Simulation summary

Al on Ti's site next to N on O's site in anatase TiO2 (space group I41/amd) (charge +1, spin 1/2, about Cs symmetry, nucleus: Ti with 5 O at 1.87 to 2.02 Å and 1 N at 1.95 Å, 1.95 Å from the atom with the most spin) was studied in r2SCAN on HSE06 geometries (remark: in a test radical the isotropic part was over 25% off the all-electron value), where its isotropic hyperfine parameter a for ⁴⁷Ti equals 5.87 MHz and its A_dip(⁴⁷Ti) (A∥ = A_iso + 2A_dip) equals 0.73 MHz. Within PBEsol on HSE06 geometries, titanium-site osmium in tetragonal TiSrO3 (space group I4/mcm, No. 140) (charge -1, spin 1/2, about C4h symmetry, nucleus: Ti with 6 O at 1.90 to 1.99 Å, 3.89 Å from the atom with the most spin, mean of 4 alike) (remark: hardly checked against measurements for such a metal; some of the distortion may be the host's own) is found to have an isotropic hyperfine parameter a for ⁴⁷Ti of 1.29 MHz and an A_dip(⁴⁷Ti) (A∥ = A_iso + 2A_dip) of 0.51 MHz.